DFT results

Calculations on Be replacing Al (Be_{Al}) in AlPoAt (Pnma) with the study of a defect (r2SCAN+rVV10, against HSE06's band edges, with one trapped carrier's self-interaction removed) yield a defect's formation energy in mid-gap, under the growth that favours it of 0.21 eV and a peak energy of the acceptor's emission of 1.32 eV.

With r²SCAN, we obtain for a neutral Ca vacancy (V_{Ca}) in Sn4CaTe5 (C2/m) a change of the net moment by a vacancy of 0.00 μB.

With RPBE, we obtain for a (20-1)-oriented surface of Cr5Se8 (C2/m) an adsorption energy of H by RPBE of 0.44 eV, an adsorption energy of OH by RPBE of 0.45 eV and an adsorption energy of H less that of OH by RPBE of 0.00 eV.

With r²SCAN, we obtain for Cu4SrBaTe4 (P21/m) a formation energy of -0.83 eV per atom.